First-principles data

Crystal; System; Theory; Remark; Result
freestanding (001)-oriented ZrO2 thin film 3 cation layers thick, cut from the ferroelectric orthorhombic Pca2_1 phase; P ∥ c, 1×2 cell, 1 O²⁻ moved (P− face → P+ face) per 53 Å²; PBEsol on r2SCAN+rVV10 geometries; "not checked against measurements; it may have no barrier to the lower form; rough, as the bare film leaves this phase; only metastable"; energy change ΔE on adding charges to the faces of the bare film, per pair (negative if exothermic) 2.642 eV
freestanding (011)-oriented HfO2 thin film 8 cation layers thick, cut from the ferroelectric orthorhombic Pca2_1 phase; top and bottom surfaces each with 1 adsorbed NH3 per 37 Å² cell, polar direction c; PBEsol on r2SCAN+rVV10 geometries; "not checked against measurements; includes the effect of the field from its faces' net charge; it may have no barrier to the lower form; rough, as the bare film leaves this phase; only metastable"; integral adsorption energy per NH3, starting from the uncovered film (negative for exothermic uptake) -0.378 eV
a free-standing (011) film of 8 cation layers cut from polar orthorhombic (Pca21) Hf0.5Zr0.5O2; polar axis c, Hf and Zr in alternate planes, with 1 × (F⁻ added on the positive face and O replaced by F on the negative face) per 37 Å² cell; HSE06 on r2SCAN+rVV10 geometries; "not checked against measurements; rough, as the bare film leaves this phase"; surface charge-pair formation energy E_f with respect to the clean film (per pair, HF in, H2O out, favorable if negative) -1.802 eV
freestanding (0001)-oriented film of wurtzite ZnO (P63mc, 4 cation layers thick); (2×2) cell, OH⁻(ads) on the (+) face, H⁺(ads) on the (−) face, 2 of each per 36 Å²; r2SCAN+rVV10; "not checked against measurements; rough, as the bare film leaves this phase"; formation energy per pair of surface charges from the clean film and H2O (negative when energetically favoured) -1.796 eV